First-principles data

Within r2SCAN meta-GGA, K2NaZnF6 (Fm-3m) is found to have an a-axis length of 8.253 Å, a calculated density of 3.315 g/cm^3, an average distance from each atom to its closest neighbor of 2.155 Å and a minimum atomic pair distance r_min of 1.931 Å. CaPt3Al2 (P6/mmm) was studied in r2SCAN meta-GGA, where its a-axis length equals 5.594 Å, its c equals 3.900 Å, its calculated density equals 10.67 g/cm^3, its average distance from each atom to its closest neighbor equals 2.648 Å and its average distance from Pt to its 8 nearest neighbors equals 2.665 Å.